Computed values

Ba2ZnCoO2Te2 [P3m1] was studied in r²SCAN+rVV10, where its volume equals 25 Å3/atom.
orthorhombic V12Pt3Si [No. 47] was studied in DFT (r2SCAN), where its DOS at EF equals 1.14 per eV per atom.